Computed values

[r2SCAN ΔSCF on r2SCAN+rVV10 geometries] AlN(10-10), with one OH on each top Al and one H on each top N, B atom (bonded to 3 Cl, and to O of the surface) of intact adsorbed BCl3, coverage 1.08 per nm² (remark: its lab check passed, but had no case like this; the surface is metastable, as it has a lower form; a bond of the surface opens): B 1s core-level binding energy (CLBE, from the surface's pre-adsorption vacuum level, aligned to one measured peak) = 197.05 eV
[PBEsol ΔSCF on r2SCAN+rVV10 geometries] fluorinated (-111) surface of monoclinic HfO2 with 18.3 F atoms per nm², B atom (bonded to 3 F, and to F of the surface) of intact adsorbed BF3, adsorbed at a surface density of 0.76 × 10¹⁴ per cm² (remark: its lab check passed, but had no case like this; the surface is metastable, as it has a lower form; a bond of the surface opens): B 1s core-level binding energy (CLBE, from the surface's pre-adsorption vacuum level, aligned to one measured peak) = 201.32 eV